Computed values

tetragonal ThSe₂ (space group P4/nmm, No. 129) by MS-B86bl (remark: doubtful: it includes the strain energy of another functional's geometry) => formation energy -1.6 eV/atom